Simulation summary

YbBe2Si2 [P4/nmm]
functional: DFT-r2SCAN
imaginary dielectric function ε2 (interband only) at 3 eV: 16
imaginary dielectric function ε2 (interband only) at 5 eV: 12

CuInHfSe3 (copper indium hafnium selenide) [Cmcm]
functional: DFT-r2SCAN
Cu 3d orbital occupancy per atom: 9.7
occupied Cu 3d band centre relative to the VBM: -2.53 eV
In 5s orbital occupancy per atom: 1.9
occupied In 5s band centre relative to the VBM: -3.48 eV
In 5p orbital occupancy per atom: 1.0
Hf 5d orbital occupancy per atom: 2.8